Calculated properties

Crystal  Space group  Case  Theory  Remark  Result  observed
PbCdSe2  Cm  -  MS2  doubtful  hole effective mass m$_{h}$* harmonically averaged over directions 0.365 m_0  -
Hf3ZrS6Se2  Pm  -  r2SCAN+rVV10  -  hole effective mass m$_{h}$* harmonically averaged over directions 0.593 m_0  -
monoclinic S$_{3}$SeSn$_{2}$  Cm, #8  biaxially strained by +2.4% in the (100) plane, cell otherwise fixed  PBE+D3(BJ)  doubtful  hole effective mass m$_{h}$* harmonically averaged over directions 1.244 m_0  -
SrPbTi2O6  P4/mmm  -3% uniaxial strain along [001], other dimensions held  WC  doubtful  hole effective mass m$_{h}$* harmonically averaged over directions 1.592 m_0  -
SnPt2S3Se3  P3m1  -  LDA  -  hole effective mass m$_{h}$* harmonically averaged over directions 1.076 m_0  -
InScN2  P3m1  -  PBEsol  doubtful  hole effective mass m$_{h}$* harmonically averaged over directions 0.583 m_0  -
orthorhombic Al$_{3}$As$_{2}$P  Cmc2$_{1}$, #36  uniaxial ε_[010] = +3%, ε$_{⊥}$ = 0  PBEsol  -  hole effective mass m$_{h}$* harmonically averaged over directions 0.325 m_0; energy difference ΔE with respect to the unstrained lattice 8.145 meV per atom; uniaxial stress (tension positive) 3.891 GPa  -
RbKNb2O6  P4/mmm  -1.6% uniaxial strain along [001]  PBEsol  doubtful  hole effective mass m$_{h}$* harmonically averaged over directions 1.417 m_0  -
tetragonal ordered Ba₀.₅Ca₀.₅TiO₃  P4mm, No. 99  biaxially strained by -3% in the (001) plane  MS2  -  hole effective mass m$_{h}$* harmonically averaged over directions 1.481 m_0  -
monoclinic CaCd$_{2}$Cl$_{8}$Mg  P2/m, #10  -  optB88-vdW  doubtful  hole effective mass m$_{h}$* harmonically averaged over directions 1.364 m_0  -
SrFe2TiO6  R3  -  PBEsol  doubtful  hole effective mass m$_{h}$* harmonically averaged over directions 1.860 m_0  -
trigonal MoS$_{2}$Se$_{2}$W  P3m1, #156  biaxially strained by +1% in the (0001) plane, cell otherwise fixed  PBE+D3(BJ)  -  hole effective mass m$_{h}$* harmonically averaged over directions 0.728 m_0  -
tetragonal Ba$_{2}$Hf$_{3}$O$_{9}$Sr  P4/mmm, #123  -  PBEsol+U  doubtful  hole effective mass m$_{h}$* harmonically averaged over directions 1.248 m_0  -
monoclinic Ag$_{3}$P$_{7}$Sn  P2$_{1}$/m, #11  -  r²SCAN  -  hole effective mass m$_{h}$* harmonically averaged over directions 0.573 m_0  -
KYPdO3  Imm2  -  revPBE  -  hole effective mass m$_{h}$* harmonically averaged over directions 2.061 m_0  -
trigonal MoS$_{7}$SeW$_{3}$  P3m1, #156  uniaxial strain ε = -1.5% along [1-100]  GFN1-xTB (tight binding)  -  hole effective mass m$_{h}$* harmonically averaged over directions 0.786 m_0; energy difference ΔE with respect to the unstrained lattice 2.284 meV per atom; uniaxial stress (tension positive) -2.849 GPa  -
BrCl$_{2}$CsPb perovskite  P4/mmm, #123  uniaxial strain ε = -3% along [100]  revPBE  -  hole effective mass m$_{h}$* harmonically averaged over directions 0.170 m_0  -
marcasite FeS$_{2}$  -  -1.5% biaxial strain parallel to (001)  WC  doubtful  hole effective mass m$_{h}$* harmonically averaged over directions 0.853 m_0  -
monoclinic GeN$_{8}$Si$_{5}$  Cc, #9  uniaxial strain ε = -0.8% along [100]  r²SCAN  -  hole effective mass m$_{h}$* harmonically averaged over directions 1.428 m_0; energy difference ΔE with respect to the unstrained lattice 0.790 meV per atom; uniaxial stress (tension positive) -2.693 GPa  -
rhombohedral Cd$_{2}$O$_{6}$SnTi  R3, #146  +2% biaxial strain parallel to (0001)  PBEsol  doubtful  hole effective mass m$_{h}$* harmonically averaged over directions 1.487 m_0; energy difference ΔE with respect to the unstrained lattice 8.976 meV per atom  -
monoclinic Al$_{3}$InN$_{4}$  Cm, #8  uniaxial strain ε = -1% along [001]  PBEsol  doubtful  hole effective mass m$_{h}$* harmonically averaged over directions 0.879 m_0  -
monoclinic GeSi  P2$_{1}$/m, #11  +2.4% biaxial strain parallel to (001)  PBE  doubtful: the gap is so narrow that the bands may be inverted  hole effective mass m$_{h}$* harmonically averaged over directions 0.107 m_0  -
orthorhombic O$_{4}$SnTi  Pnc2, #30  -  r²SCAN  doubtful  hole effective mass m$_{h}$* harmonically averaged over directions 2.267 m_0  -
lonsdaleite (C)  -  at a pressure of 8 GPa  GFN1-xTB (tight binding)  -  hole effective mass m$_{h}$* harmonically averaged over directions 0.544 m_0  C (diamond, Fd-3m) at ambient pressure: hole mass = 0.75 m_e (Hall effective mass)